First-principles data

| Formula | Space group | Functional | Lattice parameter a [Å] | Lattice parameter b [Å] | Lattice parameter c [Å] | Density ρ [g cm⁻³] | Mean distance to the closest neighbouring atom [Å] | Minimum interatomic distance [Å] | experiment |
|---|---|---|---|---|---|---|---|---|---|
| VO2 | P-1 | r2SCAN | 4.847 | 5.200 | 5.889 | 3.938 | 1.746 | 1.665 | VO2 (P21/c): density 4.65 g/cm³ |